Calculated properties

PtAg [P-3m1], (10-10) slab, slab thickness = 9.6 Å by r²SCAN+SOC (remark: doubtful: the cells may differ in a second way, such as a distortion that only some of them made, so their differences needn't come from the stated change) => density of states N(E) averaged over approximately EF ± 0.2 eV 0.686 states/eV per atom